Computed values

Sb incorporated on the Se sublattice (Sb_Se) (site 2 of 4) in 6R-tantalum diselenide (1 in every 16 substituted) was studied in rVV10, where its density of states within about 0.4 eV of the Fermi energy equals 0.606 states/eV per atom.